Computed values

Crystal & System & Functional & Remark & Vertical +1→+2 CTL above the VBM of o-HfO$_{2}$ [eV] & Reorganisation energy released in charge state +2 after vertical charge transition from +1 [eV] & ΔQ (+2/+1) [amu^½ Å] \\
\hline
an O vacancy near the interface of orthorhombic HfO2(100) on amorphous Al2O3 & 3.9 Å into the amorphous Al2O3 from interface 2, at a site bonded to 3 Al & hybrid DFT (HSE06) & one site in one model; a metastable level; a nearby site is lower; a lower state of another sort isn't counted; includes a wider rearrangement of the stack; not converged with the cell's size; a lower structure may be missing; this method missed its lab check; includes rebonding & 1.99 & 2.74 & 14.7 \\